First-principles data

Crystal  Space group  Method  na(589 nm)  Refractive index nb at 589 nm  n (E ∥ c, λ = 589 nm)
orthorhombic K1 O6 Sb1 W1  Ima2  r²SCAN shifted to the HSE06 gap  1.94  1.98  1.95